First-principles data

| compound | system | functional | remark | result |
|---|---|---|---|---|
| SiO$_{2}$ film on the GaN(1-100) substrate | N atom (bonded to 3 Ga at 1.85 Å; 0.0 Å from the defect's centre; 0.8 Å into the GaN from the interface) at an N dangling bond (backed by three Ga) (charge -1; 0.8 Å into the GaN from the interface) in a stack | r2SCAN ΔSCF on HSE06 geometries | atoms' shifts narrowly missed their lab check; one small model of the interface | N 1s chemical shift relative to the same atom in the absence of the defect -2.83 eV |
| (101)-oriented α-cristobalite SiO$_{2}$ with 4.9 × 10¹⁴ surface F atoms/cm² | N atom (in C2H6N; bonded to 2 C, and to Si of the surface) of reacted Zr(NMe2)4 (split into C6H18FN3Zr (with F from the slab, on O and Si) and C2H6N (on Si)), at a coverage of 0.61/nm² | PBEsol ΔSCF on r2SCAN+rVV10 geometries | not checked against measurements; other products may be lower | ΔBE(N 1s) relative to N bound to 2 C and Zr in Zr(NMe2)4(g) 2.21 eV |
| hydroxylated m-HfO$_{2}$(001) at a bridging OH coverage of 7.6 nm⁻² | N atom (bonded to 2 H and C, and to Hf of the surface; donating an H bond to O) of intact adsorbed aniline, at a coverage of 0.95/nm² | PBEsol ΔSCF on r2SCAN+rVV10 geometries | not checked against measurements | N 1s XPS chemical shift vs. N bonded to 2 H and C in gas-phase aniline (C6H5NH2) -0.40 eV |
| Al$_{2}$O$_{3}$ film on the GaN(0001) substrate | N atom (bonded to 4 Ga at 1.87 to 1.97 Å; 3.1 Å from the defect's centre; 1.7 Å into the GaN from the interface at the Ga face (0001) of GaN) at an N vacancy with added F (charge +2; 1.3 Å into the GaN from the interface at the Ga face (0001) of GaN) in a stack | PBEsol ΔSCF on HSE06 geometries | atoms' shifts narrowly missed their lab check; one small model of the interface; the glass has partly ordered | N 1s chemical shift relative to the same atom in the absence of the defect 0.89 eV; N 1s ΔBE, initial-state part (with defect minus without, same atom) 0.91 eV; final-state component of the N 1s CLS vs. the same atom in the defect-free cell -0.02 eV |